Calculated properties

HSE06 ΔSCF on r2SCAN geometries predicts that the Si-N pair (Si_Ga–N_O) in monoclinic InGaZnO4 (indium gallium zinc oxide) (space group P2/m) (Ga and Zn ordered in rows, charge 0, on the O site with 2 Ga at 1.90 Å and 2 Zn at 1.99 to 2.34 Å, atom: O with 1 Si at 1.66 Å and 2 Zn at 2.03 to 2.05 Å, 1.7 Å from the defect) (remark: such values missed their lab check) has a core-level O 1s binding-energy shift (relative to the same site in the perfect crystal) of 0.46 eV and a core-level O 1s binding-energy shift (relative to the mean over O's sites in the perfect crystal) of 0.53 eV.